Compound, Functional, Remark, log10(k_f/s⁻¹) at 200 °C, log10(k_f/s⁻¹) at 300 °C, log10(k_f/s⁻¹) at 400 °C, Base-10 logarithm of the reverse reaction rate constant in s⁻¹ at 300 °C
reaction cyclo[C(C(C)(CH2))CH(O)CC(C)CHCH]* → CH2C(C)CCHCHC(C)CCHO* on Ru(0001), harmonic transition-state theory on r²SCAN+rVV10//rev-vdW-DF2, the same calculation in rev-vdW-DF2 missed its lab check on barriers, 9.2, 10.0, 10.5, 3.2